| Formula | Symmetry | System | Functional | Remark | Substitution energy [eV] |
|---|---|---|---|---|---|
| Zr8C3N4O | R-3m | Si substituting for C, 1 in 6 | HSE06 hybrid DFT | doubtful: it includes the strain energy of another functional's geometry | 3.77 |
| Zr₅BN₄ | I4/m, No. 87 | Ti dopant on a Zr site (next to 1 B and 5 N), 1/15 substitution | optB88-vdW | doubtful: it includes the strain energy of another functional's geometry | 0.50 |